Compound  Case  Functional  Conduction band minimum below the vacuum level [eV]
GaAs  (110)-oriented slab, thickness ≈ 8 Å, P substituted for the outermost As  revPBE  3.78